DFT results

r2SCAN+rVV10 predicts that Hg8Zn3MnSe12 (P1) has an enthalpy of formation of -0.4 eV/atom.